First-principles data

Compound	Space group	System	Theory	Result
AgCoF₃	P2₁/m, no. 11	-	r2SCAN+U	mean atomic volume 12.4 Å3/atom
CsCu₂IBr₂	Cmcm, no. 63	-	r2SCAN+rVV10	magnetic moment 0.00 μB per atom
Zr₃As₂	Pnma, no. 62	-	DFT-r2SCAN	calculated E_g 0.00 eV
Ag₂CuSbS₃	Cc, no. 9	-	DFT-HSE06	calculated E_g 1.47 eV
CsTlO2	I-42d	-	HSE06+D3	ΔE_f -1.00 eV per atom
Cu₃PSe₃S	Pmn2₁, no. 31	-	DFT-HSE06	calculated E_g 1.37 eV
spinel CdCr₂O₄	-	double counting: following, kelvin: 600	PBEsol+DMFT at 600 K	share of the density of states projected onto magnetic ions at the poorer gap edge in dynamical mean-field theory (0 if there is no gap or a wide band sets it) 82 %; average long-lived magnetic moment of the Cr atoms from DMFT 2.9 Bohr magnetons
ScMnGe	P4/nmm, no. 129	-	DFT-r2SCAN	largest atom-resolved magnetic moment 3.49 Bohr magnetons; magnetisation μ_0M 0.00 T; abs((N_↑ − N_↓)/(N_↑ + N_↓)) at E_F 0.0 %; ferromagnetic stabilization energy relative to the lowest competing magnetic order -23.5 meV per magnetic atom
Gd(OH)₃·H₂O	P2₁, no. 4	-	r2SCAN+rVV10	largest atom-resolved magnetic moment 6.90 Bohr magnetons; magnetisation μ_0M 0.00 T; ferromagnetic stabilization energy relative to the lowest competing magnetic order -0.8 meV per magnetic atom
BiMnO3	Pnma	-	DFT-HSE06	ΔE_f -1.46 eV per atom
LiY₂B₆	P6/mmm, no. 191	-	DFT-r2SCAN	mean atomic volume 11.2 Å3/atom
ZrCo₂Be₂	C2/m, no. 12	-	DFT-r2SCAN	ΔE_f -0.16 eV per atom
MnFeO2(OH)2	Cc	-	r2SCAN+U	calculated smallest direct band-gap energy E_g,dir 1.40 eV
Tc₂FeB₂	P4/mbm, no. 127	-	DFT-r2SCAN	mean atomic volume 10.1 Å3/atom
Li₃WO₃F₃	Cm, no. 8	-	DFT-r2SCAN	D_calc 4.74 g cm⁻³; energy relative to competing phases 39 meV atom⁻¹; cohesive energy per atom 5.17 eV per atom
LiNi₂Si	Fm3̄m, no. 225	-	DFT-PBE	D_calc 5.94 g cm⁻³; energy relative to competing phases -93 meV atom⁻¹; cohesive energy per atom 4.43 eV per atom; density of states at the Fermi energy 0.57 per eV per atom